First-principles data

Compound & Space group & Theory & Remark & Energy of mixing from GaAl3As2PSb and GaIn3As2PSb in the Pm structure [meV/atom] \\
\hline
GaAl2InAs2PSb & Pm & r2SCAN+rVV10 & doubtful: it includes the strain energy of another functional's geometry & 0.322 \\